a-InGaZnO4 cooled at a rate of 270 × 10¹² K/s, O atom (bonded to 2 In and 1 Ga; 3.71 Å from the defect) at interstitial H (charge -1; as a hydroxyl; nearest metals Zn at 2.5 Å, In at 2.5 Å, In at 2.7 Å, Zn at 2.7 Å and Zn at 2.8 Å) by r²SCAN (remark: not checked against measurements; a learned potential made the glass; the structure isn't a minimum in HSE06; it may ionize in a larger cell; metals trap two of the electrons, and in HSE06 such forms are almost never as stable as charge +1; includes a lasting rearrangement of the glass; without the cell's charged background, about 0.2 eV higher per unit of positive charge; with the core hole its sign may differ) → initial-state O 1s binding energy relative to the average for oxygen in the defect-free film 0.08 eV, initial-state contribution to the O 1s binding energy shift, referenced to the same atom with no defect present -0.03 eV